{"formula": "regular As–As bond with an extra N near the interface of As-terminated In0.5Ga0.5As(001) capped by Al2O3", "case": "d = 1.2 Å into In0.5Ga0.5As, interface 1: upper As-term. In0.5Ga0.5As(001)/Al2O3", "xc": "HISS", "remark": "one site in one model; includes a wider rearrangement of the stack; not checked against measurements", "dissociation energy for release of a free N atom, defect charge q = +1 in both initial and final states [eV]": 3.52, "dissociation energy for release of a free N atom, defect charge q = 0 in both initial and final states [eV]": 3.37, "Eb vs. free N atom (EF = EV of In0.5Ga0.5As, positive when bound) [eV]": 3.52, "energy released on binding a free N atom with the Fermi level in the middle of the In0.5Ga0.5As band gap [eV]": 3.37}